First-principles data

At the r2SCAN (VASP) level, interstitial He at the I2 stacking fault on (0001) in CdSe [P63mc] (charge 0) shows a Q_Bader(He), lowest-energy fault site of -0.1 e, a minimum He–Cd separation for the most stable site within the fault of 2.722 Å, a QTAIM charge of He at a site remote from the fault of 0.0 e, a smallest helium–cadmium separation well away from the fault of 2.832 Å and a ΔV_rel at a site remote from the fault plane of 2.3 Å^3.